DFT results

trigonal ordered W₀.₅Mo₀.₅S₀.₅Te₁.₅ (space group P3m1, #156), (0001) biaxial strain ε∥ = +2.4%, ordered-cell indexing
functional: rev-vdW-DF2
unit-cell edge length a: 3.523 angstrom
lattice parameter c: 13.44 angstrom

ordered MoTe₀.₅S₀.₅Se, two-dimensional crystal
functional: r²SCAN
E_vac − E_VBM: 5.41 eV

orthorhombic Zn₂C (space group Pnnm, #58)
functional: PBEsol
unit-cell edge length a: 4.735 angstrom
b-axis length: 4.735 angstrom
lattice parameter c: 3.279 angstrom

rhombohedral ordered Hg₀.₅Zn₀.₅Te(112̄0) surface (space group R3m, #160), 8.9 Å slab
functional: PW91
computed E_gap: 1.13 eV